Task: estimate the DFT (r2SCAN) result for B1 Sb3 Zr5 (No. 193).
Answer: ρ 7.64 g/cm^3, formation energy ΔE_cp relative to the most competing phases -13 meV/atom, cohesive energy per atom 5.59 eV per atom and total DOS at the Fermi energy 0.31 per eV per atom